First-principles data

r2SCAN+rVV10 predicts that HCoO2 (P2_1, no. 4) has an average of the 6 shortest interatomic distances from the Co site of 1.900 Å. r2SCAN gives MnCoP4 (P2/m) an average of the 6 shortest interatomic distances from the Co site of 2.265 Å.